With r²SCAN, we obtain for TaNi4Pd (space group F-43m) a shear modulus of 118 GPa, a Young's modulus of 305 GPa, a Poisson ratio of 0.29, a density of 12 g/cm³, a hydrostatic bulk modulus of 243 GPa and a universal anisotropy index of 0.03.

Calculations on Zr2Ni12P7 (space group P-6) with r²SCAN yield a shear modulus of 81.4 GPa, a Young's modulus of 216 GPa, a Poisson ratio of 0.33, a density of 7.42 g/cm³, a hydrostatic bulk modulus of 207 GPa and a universal anisotropy index of 0.01.